{"compound": "zincblende Ge0.5Si0.5", "system": "Au dopant on a Si site", "method": "HSE06", "distance from the Au atom to its nearest neighbour, Ge (charge +1) [Å]": 2.45, "displacement of the Au atom from the lattice site (charge +1) [Å]": 0.15, "distance from the Au atom to its nearest neighbour, Ge (charge 0) [Å]": 2.43, "displacement of the Au atom from the lattice site (charge 0) [Å]": 0.12, "distance from the Au atom to its nearest neighbour, Ge (charge -1) [Å]": 2.42, "displacement of the Au atom from the lattice site (charge -1) [Å]": 0.07}